DFT results

ordered Mg0.5Zn0.5O (space group P3m1, trigonal), P3m1 ordered phase, 50% dissimilar pairs | GGA-PBE | energy relative to the P3m1 order with 17% unlike pairs -4.870 meV/atom
Ga2AlN3 (space group P63mc, hexagonal) | GGA-PBEsol | energy relative to the P3m1 order with 17% unlike pairs 1.319 meV/atom